Relaxed structures from a DFT study of a neutral Sn atom on Si's site in clean Si(001)-2×1, strained by +3.0% in its plane

They can include metastable forms and reference structures, such as a clean host or a free molecule. Learned potentials proposed many of the starting structures, and made any amorphous part.

A slab (H32Si223Sn), relaxed in r2SCAN+rVV10 with the first 64 atoms held:
256
Lattice="15.836 0 0 0 15.836 0 0 0 30" pbc="T T F"
H 1.154 1.98 6
H 2.805 1.98 6
H 5.113 1.98 6
H 6.764 1.98 6
H 9.072 1.98 6
H 10.723 1.98 6
H 13.031 1.98 6
H 14.682 1.98 6
H 1.154 5.939 6
H 2.805 5.939 6
H 5.113 5.939 6
H 6.764 5.939 6
H 9.072 5.939 6
H 10.723 5.939 6
H 13.031 5.939 6
H 14.682 5.939 6
H 1.154 9.898 6
H 2.805 9.898 6
H 5.113 9.898 6
H 6.764 9.898 6
H 9.072 9.898 6
H 10.723 9.898 6
H 13.031 9.898 6
H 14.682 9.898 6
H 1.154 13.857 6
H 2.805 13.857 6
H 5.113 13.857 6
H 6.764 13.857 6
H 9.072 13.857 6
H 10.723 13.857 6
H 13.031 13.857 6
H 14.682 13.857 6
Si 0 1.98 6.942
Si 3.959 1.98 6.942
Si 7.918 1.98 6.942
Si 11.877 1.98 6.942
Si 0 5.939 6.942
Si 3.959 5.939 6.942
Si 7.918 5.939 6.942
Si 11.877 5.939 6.942
Si 0 9.898 6.942
Si 3.959 9.898 6.942
Si 7.918 9.898 6.942
Si 11.877 9.898 6.942
Si 0 13.857 6.942
Si 3.959 13.857 6.942
Si 7.918 13.857 6.942
Si 11.877 13.857 6.942
Si 0 0 8.273
Si 3.959 0 8.273
Si 7.918 0 8.273
Si 11.877 0 8.273
Si 0 3.959 8.273
Si 3.959 3.959 8.273
Si 7.918 3.959 8.273
Si 11.877 3.959 8.273
Si 0 7.918 8.273
Si 3.959 7.918 8.273
Si 7.918 7.918 8.273
Si 11.877 7.918 8.273
Si 0 11.877 8.273
Si 3.959 11.877 8.273
Si 7.918 11.877 8.273
Si 11.877 11.877 8.273
Si 1.98 0 9.598
Si 5.939 0 9.605
Si 9.898 0 9.597
Si 13.856 0 9.605
Si 1.979 3.959 9.597
Si 5.939 3.959 9.604
Si 9.897 3.959 9.597
Si 13.856 3.959 9.604
Si 1.98 7.918 9.597
Si 5.939 7.918 9.604
Si 9.898 7.918 9.596
Si 13.856 7.918 9.604
Si 1.979 11.877 9.597
Si 5.939 11.877 9.604
Si 9.897 11.877 9.597
Si 13.856 11.877 9.604
Si 1.98 1.98 10.923
Si 5.939 1.98 10.935
Si 9.897 1.98 10.921
Si 13.856 1.98 10.935
Si 1.98 5.939 10.921
Si 5.939 5.939 10.935
Si 9.897 5.939 10.921
Si 13.856 5.939 10.935
Si 1.98 9.897 10.921
Si 5.939 9.897 10.935
Si 9.897 9.897 10.921
Si 13.856 9.897 10.935
Si 1.98 13.856 10.923
Si 5.939 13.856 10.936
Si 9.897 13.856 10.921
Si 13.856 13.856 10.935
Si 0.007 1.98 12.257
Si 3.952 1.98 12.257
Si 7.927 1.98 12.257
Si 11.868 1.981 12.257
Si 0.008 5.939 12.256
Si 3.951 5.939 12.256
Si 7.927 5.939 12.256
Si 11.868 5.939 12.256
Si 0.008 9.896 12.256
Si 3.951 9.898 12.256
Si 7.927 9.897 12.256
Si 11.868 9.897 12.256
Si 0.007 13.855 12.257
Si 3.952 13.856 12.257
Si 7.927 13.856 12.257
Si 11.868 13.856 12.257
Si 0.006 0 13.584
Si 3.946 0 13.584
Si 7.927 0 13.585
Si 11.861 0 13.584
Si 0.015 3.961 13.584
Si 3.952 3.961 13.585
Si 7.934 3.96 13.584
Si 11.868 3.961 13.585
Si 0.008 7.918 13.585
Si 3.945 7.918 13.584
Si 7.927 7.918 13.586
Si 11.861 7.918 13.585
Si 0.015 11.874 13.584
Si 3.952 11.876 13.585
Si 7.934 11.875 13.584
Si 11.868 11.876 13.585
Si 1.975 0 14.934
Si 5.937 0 14.888
Si 9.893 0 14.94
Si 13.848 0 14.886
Si 1.984 3.961 14.938
Si 5.945 3.961 14.886
Si 9.901 3.961 14.942
Si 13.861 3.962 14.886
Si 1.976 7.918 14.939
Si 5.934 7.918 14.886
Si 9.893 7.918 14.942
Si 13.85 7.918 14.886
Si 1.984 11.875 14.938
Si 5.945 11.874 14.886
Si 9.901 11.875 14.941
Si 13.86 11.874 14.885
Si 5.941 1.982 16.202
Si 13.855 1.982 16.2
Si 5.941 5.941 16.204
Si 13.854 5.941 16.204
Si 5.941 9.896 16.205
Si 13.854 9.896 16.205
Si 5.942 13.854 16.202
Si 13.855 13.854 16.2
Si 1.978 1.979 16.273
Si 9.898 1.98 16.28
Si 1.98 5.94 16.28
Si 9.897 5.94 16.285
Si 1.98 9.896 16.28
Si 9.897 9.896 16.285
Si 1.978 13.857 16.273
Si 9.898 13.855 16.28
Si 3.998 1.978 17.56
Si 7.879 1.983 17.572
Si 11.918 1.983 17.569
Si 15.795 1.979 17.563
Si 4.002 5.939 17.57
Si 7.877 5.943 17.576
Si 11.917 5.941 17.576
Si 15.794 5.941 17.567
Si 4.002 9.896 17.57
Si 7.877 9.894 17.576
Si 11.917 9.894 17.576
Si 15.794 9.896 17.567
Si 3.999 13.857 17.56
Si 7.879 13.853 17.572
Si 11.918 13.852 17.569
Si 15.794 13.858 17.563
Si 4.038 0 18.884
Si 7.885 0 18.895
Si 11.963 -0.001 18.886
Si 15.805 0 18.892
Si 3.986 3.954 18.89
Si 7.84 3.965 18.903
Si 11.91 3.962 18.905
Si 15.756 3.958 18.887
Si 4.044 7.918 18.9
Si 7.889 7.918 18.913
Si 11.955 7.918 18.91
Si 15.803 7.919 18.898
Si 3.986 11.881 18.891
Si 7.84 11.872 18.903
Si 11.91 11.873 18.904
Si 15.755 11.879 18.887
Si 2.015 -0.001 20.09
Si 9.936 0 20.081
Si 1.944 3.957 20.093
Si 9.867 3.969 20.113
Si 2.013 7.919 20.095
Si 9.929 7.918 20.124
Si 1.943 11.879 20.093
Si 9.867 11.867 20.113
Si 5.961 0 20.338
Si 13.888 0 20.343
Si 5.9 3.951 20.341
Si 13.835 3.957 20.343
Si 5.9 11.885 20.34
Si 13.835 11.879 20.344
Si 5.97 7.918 20.362
Si 13.889 7.918 20.356
Si 1.98 1.978 21.383
Si 9.905 1.972 21.38
Si 1.976 5.938 21.383
Si 9.9 5.939 21.431
Si 1.975 9.899 21.384
Si 9.901 9.897 21.43
Si 1.979 13.858 21.384
Si 9.906 13.864 21.38
Si 5.933 1.972 21.722
Si 13.86 1.978 21.722
Si 5.922 5.922 21.725
Si 13.858 5.929 21.726
Si 5.922 9.914 21.725
Si 13.858 9.907 21.726
Si 5.933 13.864 21.722
Si 13.86 13.858 21.723
Si 3.823 1.876 22.914
Si 11.749 1.885 22.906
Si 8.05 2.046 22.898
Si 0.134 2.077 22.911
Si 8.016 5.724 22.91
Si 0.133 5.836 22.912
Si 3.816 6.035 22.914
Si 3.816 9.804 22.914
Si 0.132 9.999 22.914
Si 8.017 10.109 22.909
Si 0.133 13.758 22.914
Si 8.05 13.789 22.897
Si 3.824 13.959 22.915
Si 11.75 13.953 22.906
Si 11.776 6.064 22.96
Si 11.775 9.774 22.96
Si 8.943 0 23.609
Si 2.942 3.954 23.621
Si 10.878 3.975 23.614
Si 1.008 7.919 23.621
Si 2.941 11.884 23.622
Si 10.88 11.863 23.615
Si 1.013 15.834 23.622
Sn 8.944 7.917 23.936
Si 3.233 0 24.276
Si 11.165 0.001 24.277
Si 8.65 3.892 24.268
Si 0.724 3.955 24.27
Si 3.229 7.919 24.269
Si 0.722 11.88 24.273
Si 8.652 11.943 24.263
Si 11.52 7.919 24.49

A slab (H32Si223Sn), relaxed in r2SCAN+rVV10 with the first 64 atoms held:
256
Lattice="15.836 0 0 0 15.836 0 0 0 30" pbc="T T F"
H 1.154 1.98 6
H 2.805 1.98 6
H 5.113 1.98 6
H 6.764 1.98 6
H 9.072 1.98 6
H 10.723 1.98 6
H 13.031 1.98 6
H 14.682 1.98 6
H 1.154 5.939 6
H 2.805 5.939 6
H 5.113 5.939 6
H 6.764 5.939 6
H 9.072 5.939 6
H 10.723 5.939 6
H 13.031 5.939 6
H 14.682 5.939 6
H 1.154 9.898 6
H 2.805 9.898 6
H 5.113 9.898 6
H 6.764 9.898 6
H 9.072 9.898 6
H 10.723 9.898 6
H 13.031 9.898 6
H 14.682 9.898 6
H 1.154 13.857 6
H 2.805 13.857 6
H 5.113 13.857 6
H 6.764 13.857 6
H 9.072 13.857 6
H 10.723 13.857 6
H 13.031 13.857 6
H 14.682 13.857 6
Si 0 1.98 6.942
Si 3.959 1.98 6.942
Si 7.918 1.98 6.942
Si 11.877 1.98 6.942
Si 0 5.939 6.942
Si 3.959 5.939 6.942
Si 7.918 5.939 6.942
Si 11.877 5.939 6.942
Si 0 9.898 6.942
Si 3.959 9.898 6.942
Si 7.918 9.898 6.942
Si 11.877 9.898 6.942
Si 0 13.857 6.942
Si 3.959 13.857 6.942
Si 7.918 13.857 6.942
Si 11.877 13.857 6.942
Si 0 0 8.273
Si 3.959 0 8.273
Si 7.918 0 8.273
Si 11.877 0 8.273
Si 0 3.959 8.273
Si 3.959 3.959 8.273
Si 7.918 3.959 8.273
Si 11.877 3.959 8.273
Si 0 7.918 8.273
Si 3.959 7.918 8.273
Si 7.918 7.918 8.273
Si 11.877 7.918 8.273
Si 0 11.877 8.273
Si 3.959 11.877 8.273
Si 7.918 11.877 8.273
Si 11.877 11.877 8.273
Si 1.979 0 9.597
Si 5.939 0 9.604
Si 9.897 0 9.597
Si 13.856 0 9.605
Si 1.98 3.958 9.598
Si 5.939 3.959 9.604
Si 9.898 3.959 9.597
Si 13.856 3.959 9.604
Si 1.979 7.918 9.597
Si 5.939 7.918 9.604
Si 9.897 7.918 9.596
Si 13.856 7.918 9.604
Si 1.98 11.878 9.598
Si 5.939 11.877 9.604
Si 9.898 11.877 9.597
Si 13.856 11.877 9.604
Si 1.98 1.979 10.923
Si 5.939 1.98 10.935
Si 9.897 1.98 10.921
Si 13.855 1.98 10.935
Si 1.98 5.938 10.922
Si 5.939 5.939 10.935
Si 9.897 5.939 10.921
Si 13.856 5.939 10.935
Si 1.98 9.898 10.922
Si 5.939 9.897 10.935
Si 9.897 9.897 10.921
Si 13.856 9.897 10.935
Si 1.979 13.857 10.923
Si 5.939 13.856 10.935
Si 9.897 13.856 10.921
Si 13.855 13.856 10.935
Si 0.006 1.98 12.257
Si 3.953 1.979 12.257
Si 7.927 1.98 12.257
Si 11.867 1.98 12.257
Si 0.008 5.938 12.256
Si 3.951 5.939 12.256
Si 7.927 5.938 12.256
Si 11.868 5.939 12.256
Si 0.008 9.897 12.256
Si 3.951 9.897 12.256
Si 7.927 9.897 12.256
Si 11.868 9.897 12.256
Si 0.006 13.856 12.257
Si 3.953 13.858 12.257
Si 7.927 13.856 12.257
Si 11.867 13.857 12.257
Si 0.01 0 13.584
Si 3.955 0 13.587
Si 7.935 0 13.584
Si 11.867 0 13.586
Si 0.007 3.959 13.585
Si 3.945 3.959 13.583
Si 7.927 3.959 13.585
Si 11.86 3.96 13.584
Si 0.014 7.918 13.583
Si 3.952 7.918 13.585
Si 7.934 7.918 13.585
Si 11.868 7.918 13.585
Si 0.007 11.876 13.585
Si 3.945 11.877 13.583
Si 7.927 11.876 13.585
Si 11.86 11.877 13.584
Si 1.982 0 14.932
Si 5.95 0 14.891
Si 9.901 0 14.942
Si 13.856 0 14.889
Si 1.976 3.959 14.937
Si 5.935 3.96 14.886
Si 9.893 3.96 14.942
Si 13.849 3.96 14.886
Si 1.984 7.918 14.937
Si 5.946 7.918 14.887
Si 9.901 7.918 14.942
Si 13.86 7.918 14.885
Si 1.976 11.877 14.937
Si 5.935 11.876 14.885
Si 9.893 11.876 14.942
Si 13.849 11.876 14.886
Si 5.943 1.983 16.205
Si 13.851 1.982 16.204
Si 5.94 5.938 16.203
Si 13.854 5.94 16.203
Si 5.94 9.898 16.203
Si 13.854 9.897 16.202
Si 5.943 13.853 16.205
Si 13.852 13.854 16.204
Si 1.978 1.977 16.272
Si 9.897 1.981 16.282
Si 1.981 5.939 16.277
Si 9.897 5.939 16.284
Si 1.981 9.897 16.276
Si 9.897 9.897 16.284
Si 1.978 13.859 16.272
Si 9.897 13.855 16.282
Si 3.998 1.975 17.56
Si 7.882 1.987 17.578
Si 11.914 1.983 17.576
Si 15.794 1.979 17.562
Si 4.002 5.939 17.567
Si 7.876 5.939 17.574
Si 11.918 5.941 17.574
Si 15.796 5.937 17.564
Si 4.002 9.896 17.567
Si 7.876 9.897 17.574
Si 11.918 9.894 17.574
Si 15.796 9.9 17.563
Si 7.881 13.85 17.578
Si 3.998 13.86 17.56
Si 11.914 13.852 17.576
Si 15.794 13.858 17.562
Si 3.987 0 18.893
Si 7.834 0 18.893
Si 11.909 0 18.899
Si 15.753 0 18.889
Si 4.036 3.952 18.882
Si 7.893 3.968 18.916
Si 11.954 3.966 18.906
Si 15.807 3.956 18.89
Si 3.995 7.918 18.899
Si 7.832 7.918 18.9
Si 11.907 7.918 18.909
Si 15.76 7.918 18.884
Si 4.036 11.883 18.882
Si 7.893 11.868 18.916
Si 11.954 11.869 18.906
Si 15.808 11.881 18.89
Si 1.942 0 20.092
Si 9.861 0 20.09
Si 2.014 3.955 20.09
Si 9.937 3.99 20.134
Si 1.947 7.918 20.091
Si 9.857 7.919 20.106
Si 9.938 11.847 20.133
Si 2.015 11.88 20.09
Si 5.905 -0.001 20.344
Si 13.829 -0.001 20.347
Si 5.954 3.953 20.338
Si 13.893 3.954 20.342
Si 13.839 7.918 20.34
Si 5.954 11.884 20.338
Si 13.893 11.882 20.341
Si 5.909 7.918 20.359
Si 1.978 1.978 21.384
Si 9.898 1.98 21.391
Si 1.981 5.937 21.379
Si 9.879 5.976 21.441
Si 1.982 9.899 21.38
Si 9.879 9.862 21.442
Si 1.979 13.857 21.384
Si 9.898 13.857 21.391
Si 5.934 1.977 21.724
Si 13.86 1.978 21.727
Si 5.926 5.918 21.718
Si 13.877 5.935 21.711
Si 5.927 9.918 21.719
Si 13.877 9.901 21.71
Si 5.934 13.859 21.724
Si 13.86 13.858 21.727
Si 0.134 1.876 22.916
Si 8.044 1.865 22.913
Si 3.823 2.076 22.914
Si 11.75 2.08 22.915
Si 3.822 5.834 22.909
Si 11.787 5.868 22.92
Si 0.141 6.034 22.907
Si 8 5.982 22.947
Si 0.141 9.801 22.908
Si 8 9.853 22.949
Si 3.822 10.003 22.91
Si 11.788 9.969 22.921
Si 3.823 13.76 22.915
Si 11.75 13.756 22.916
Si 0.134 13.958 22.915
Si 8.044 13.968 22.913
Si 2.942 -0.001 23.625
Si 10.877 0 23.636
Si 8.919 3.937 23.593
Si 1.013 3.953 23.622
Si 2.953 7.919 23.615
Si 1.014 11.881 23.622
Si 8.919 11.896 23.595
Si 11.006 7.918 23.751
Si 0.723 -0.001 24.278
Si 3.231 3.957 24.268
Si 11.145 3.972 24.256
Si 0.735 7.917 24.255
Si 3.232 11.88 24.272
Si 11.147 11.864 24.258
Si 8.649 15.834 24.268
Sn 8.506 7.917 24.766

A slab (H32Si223Sn), relaxed in r2SCAN+rVV10 with the first 64 atoms held:
256
Lattice="15.836 0 0 0 15.836 0 0 0 30" pbc="T T F"
H 1.154 1.98 6
H 2.805 1.98 6
H 5.113 1.98 6
H 6.764 1.98 6
H 9.072 1.98 6
H 10.723 1.98 6
H 13.031 1.98 6
H 14.682 1.98 6
H 1.154 5.939 6
H 2.805 5.939 6
H 5.113 5.939 6
H 6.764 5.939 6
H 9.072 5.939 6
H 10.723 5.939 6
H 13.031 5.939 6
H 14.682 5.939 6
H 1.154 9.898 6
H 2.805 9.898 6
H 5.113 9.898 6
H 6.764 9.898 6
H 9.072 9.898 6
H 10.723 9.898 6
H 13.031 9.898 6
H 14.682 9.898 6
H 1.154 13.857 6
H 2.805 13.857 6
H 5.113 13.857 6
H 6.764 13.857 6
H 9.072 13.857 6
H 10.723 13.857 6
H 13.031 13.857 6
H 14.682 13.857 6
Si 0 1.98 6.942
Si 3.959 1.98 6.942
Si 7.918 1.98 6.942
Si 11.877 1.98 6.942
Si 0 5.939 6.942
Si 3.959 5.939 6.942
Si 7.918 5.939 6.942
Si 11.877 5.939 6.942
Si 0 9.898 6.942
Si 3.959 9.898 6.942
Si 7.918 9.898 6.942
Si 11.877 9.898 6.942
Si 0 13.857 6.942
Si 3.959 13.857 6.942
Si 7.918 13.857 6.942
Si 11.877 13.857 6.942
Si 0 0 8.273
Si 3.959 0 8.273
Si 7.918 0 8.273
Si 11.877 0 8.273
Si 0 3.959 8.273
Si 3.959 3.959 8.273
Si 7.918 3.959 8.273
Si 11.877 3.959 8.273
Si 0 7.918 8.273
Si 3.959 7.918 8.273
Si 7.918 7.918 8.273
Si 11.877 7.918 8.273
Si 0 11.877 8.273
Si 3.959 11.877 8.273
Si 7.918 11.877 8.273
Si 11.877 11.877 8.273
Si 1.98 0 9.597
Si 5.939 0 9.605
Si 9.897 0 9.597
Si 13.856 0 9.605
Si 1.98 3.959 9.597
Si 5.939 3.959 9.605
Si 9.898 3.959 9.597
Si 13.856 3.959 9.605
Si 1.98 7.918 9.597
Si 5.939 7.918 9.604
Si 9.897 7.918 9.597
Si 13.856 7.918 9.605
Si 1.98 11.877 9.597
Si 5.939 11.877 9.605
Si 9.897 11.877 9.597
Si 13.856 11.877 9.605
Si 1.98 1.98 10.922
Si 5.939 1.98 10.936
Si 9.897 1.98 10.922
Si 13.856 1.98 10.936
Si 1.98 5.938 10.922
Si 5.939 5.939 10.936
Si 9.897 5.939 10.921
Si 13.856 5.939 10.936
Si 1.98 9.897 10.922
Si 5.939 9.897 10.936
Si 9.897 9.897 10.922
Si 13.856 9.897 10.936
Si 1.981 13.857 10.922
Si 5.939 13.857 10.936
Si 9.896 13.857 10.921
Si 13.855 13.857 10.935
Si 0.009 1.979 12.256
Si 3.952 1.98 12.257
Si 7.926 1.98 12.257
Si 11.867 1.98 12.257
Si 0.009 5.938 12.256
Si 3.951 5.939 12.257
Si 7.927 5.938 12.257
Si 11.867 5.939 12.257
Si 0.009 9.897 12.256
Si 3.952 9.897 12.257
Si 7.927 9.897 12.257
Si 11.867 9.897 12.257
Si 0.008 13.856 12.253
Si 3.952 13.857 12.258
Si 7.926 13.856 12.257
Si 11.866 13.857 12.257
Si 3.953 0.001 13.587
Si 7.933 0 13.585
Si 11.866 0 13.586
Si 0.008 3.959 13.584
Si 3.945 3.96 13.585
Si 7.926 3.959 13.587
Si 11.86 3.96 13.585
Si 0.016 7.917 13.583
Si 3.952 7.918 13.587
Si 7.933 7.917 13.586
Si 11.867 7.918 13.586
Si 0.009 11.878 13.582
Si 3.946 11.877 13.585
Si 7.926 11.877 13.586
Si 11.859 11.877 13.584
Si 0.016 15.834 13.581
Si 1.984 -0.001 14.937
Si 5.946 0.001 14.89
Si 9.899 0.001 14.943
Si 1.976 3.96 14.939
Si 5.934 3.96 14.888
Si 9.892 3.96 14.943
Si 13.85 3.959 14.884
Si 1.984 7.918 14.939
Si 5.945 7.917 14.889
Si 9.9 7.917 14.943
Si 13.861 7.917 14.884
Si 1.976 11.88 14.936
Si 5.936 11.876 14.889
Si 9.891 11.876 14.943
Si 13.851 11.878 14.881
Si 13.861 15.834 14.881
Si 5.94 1.982 16.206
Si 13.855 1.977 16.196
Si 5.939 5.938 16.207
Si 13.855 5.938 16.201
Si 5.941 9.896 16.207
Si 13.856 9.899 16.196
Si 5.942 13.856 16.206
Si 13.859 13.855 16.198
Si 1.976 1.978 16.276
Si 9.895 1.981 16.285
Si 1.979 5.939 16.28
Si 9.896 5.938 16.286
Si 1.976 9.901 16.274
Si 9.895 9.896 16.285
Si 1.986 13.857 16.279
Si 9.896 13.856 16.282
Si 3.996 1.976 17.564
Si 7.875 1.986 17.58
Si 11.921 1.976 17.566
Si 15.79 1.98 17.563
Si 4 5.94 17.572
Si 7.875 5.937 17.578
Si 11.919 5.938 17.572
Si 15.792 5.938 17.567
Si 3.996 9.905 17.562
Si 7.876 9.892 17.582
Si 11.921 9.896 17.566
Si 15.791 9.901 17.563
Si 4.006 13.859 17.575
Si 7.877 13.855 17.576
Si 11.921 13.854 17.565
Si 15.8 13.856 17.561
Si 3.996 0.004 18.905
Si 7.837 0.002 18.9
Si 4.029 3.952 18.889
Si 7.884 3.965 18.919
Si 11.959 3.954 18.894
Si 15.794 3.957 18.895
Si 3.978 7.931 18.889
Si 7.835 7.91 18.913
Si 11.91 7.92 18.898
Si 15.747 7.921 18.888
Si 4.046 11.877 18.899
Si 7.889 11.874 18.908
Si 11.964 11.876 18.89
Si 15.811 11.879 18.892
Si 11.915 15.832 18.893
Si 15.761 15.834 18.885
Si 1.947 0.003 20.096
Si 2.001 3.957 20.091
Si 9.941 3.951 20.109
Si 1.934 7.926 20.091
Si 9.873 7.902 20.108
Si 2.018 11.879 20.096
Si 9.94 11.866 20.098
Si 9.87 15.831 20.091
Si 5.886 7.933 20.346
Si 13.827 7.916 20.35
Si 13.894 11.881 20.339
Si 13.838 15.83 20.336
Si 5.915 0.008 20.362
Si 5.946 3.952 20.351
Si 13.881 3.961 20.354
Si 5.971 11.875 20.362
Si 1.981 1.982 21.39
Si 9.914 1.965 21.396
Si 1.926 5.942 21.371
Si 9.952 5.923 21.401
Si 1.98 9.901 21.391
Si 9.909 9.885 21.395
Si 1.984 13.859 21.387
Si 9.907 13.85 21.387
Si 13.869 1.966 21.715
Si 5.78 5.942 21.687
Si 13.845 5.942 21.743
Si 13.867 9.904 21.714
Si 5.943 13.86 21.736
Si 13.866 13.857 21.72
Si 5.95 1.987 21.756
Si 5.949 9.898 21.754
Si 0.131 1.877 22.913
Si 8.082 1.854 22.936
Si 3.824 2.084 22.926
Si 11.777 2.058 22.915
Si 3.733 5.839 22.904
Si 0.109 6.038 22.917
Si 0.129 9.806 22.914
Si 8.081 9.853 22.94
Si 3.825 9.998 22.927
Si 11.771 9.997 22.906
Si 3.828 13.764 22.92
Si 11.76 13.757 22.911
Si 0.137 13.955 22.912
Si 8.057 13.975 22.922
Si 11.757 5.841 22.958
Sn 7.953 6.094 23.129
Si 2.947 0.004 23.632
Si 0.992 3.958 23.629
Si 2.915 7.931 23.633
Si 1.01 11.879 23.631
Si 8.954 11.926 23.61
Si 10.885 15.828 23.639
Si 10.898 7.949 23.677
Si 9.01 3.845 23.783
Si 0.725 -0.001 24.269
Si 11.261 3.917 24.32
Si 3.21 3.961 24.282
Si 0.696 7.923 24.273
Si 3.231 11.883 24.274
Si 11.178 11.88 24.277
Si 8.658 15.822 24.302
Si 8.731 8.162 24.516
